First-principles data

We ran HSE06+D3 on an ultrathin sheet of Hf2TiS2Se4 in C2/m, No. 12 (2-layer-thick film) and found that its electron affinity is 5.13 eV. When Sc3Te2Se2 in C2/m, No. 12 is calculated with MACE-MPA-0 (machine-learned potential), the lowest zone-center optical phonon frequency (negative if imaginary) is 60.66 1/cm. When a neutral vacant Ti site in TiRhCu4 in F-43m, No. 216 (24-atom supercell, elemental reference states) is calculated with DFT-LDA (remark: doubtful: it includes the strain energy of another functional's geometry), the E_f is 3.85 eV. When Al on the In site in Ni3Sn-type Ti3In (1/6 substitution) is calculated with r2SCAN meta-GGA (remark: doubtful: the average over energy may be far from the value at the Fermi level itself, and can even change the other way), the density of states within about 0.4 eV of the Fermi energy is 1.094 states/eV per atom. When a (100)-oriented Sr8Ag surface in I4/mmm, No. 139 (slab thickness = 6.8 Å) is calculated with HSE06 hybrid DFT, the work function φ is 2.72 eV. We ran HSE06 hybrid DFT on a neutral vacant Ti site in Hf2TiSi2 in P4/mbm, No. 127 (30-atom simulation cell) and found that its density of states within about 0.4 eV of the Fermi energy is 0.536 states/eV per atom. We ran EAM (force field) on Pd3Ag8 in C2/m and found that its volume is 16.3 Å^3/atom. When a neutral Sc-on-Ni antisite defect in MgScNi4 in F-43m, No. 216 (24-atom supercell, elemental reference states) is calculated with revTPSS (remark: doubtful: it includes the strain energy of another functional's geometry), the E_f is 1.07 eV. We ran DFT (PBEsol) on the (110) surface of Ni3AuZn2 in P4/mmm (4.0 Å film) and found that its density of states within about 0.2 eV of the Fermi energy is 0.648 states/eV per atom. We ran optB88-vdW on a (010)-oriented PdAg4Sn surface in C2/m, No. 12 (slab thickness = 6.4 Å) (remark: doubtful: it includes the strain energy of another functional's geometry) and found that its surface energy is 0.90 J/m². When a neutral As vacancy (site 1 of 2) in Sn4As3S in Cmmm (32-atom cell, from the pure elements) is calculated with r2SCAN meta-GGA (remark: doubtful), the E_f is 0.70 eV. We ran r2SCAN meta-GGA on lead aluminate in Ama2, No. 40 and found that its Voigt–Reuss–Hill shear modulus is 41.48 GPa, its Hill-averaged Young's modulus is 105.2 GPa, its VRH Poisson's ratio is 0.268, its polycrystalline longitudinal sound velocity is 4.910 km s⁻¹, its transverse sound velocity v_t of the polycrystalline aggregate is 2.765 km s⁻¹ and its Debye characteristic temperature from elastic data is 378.1 K.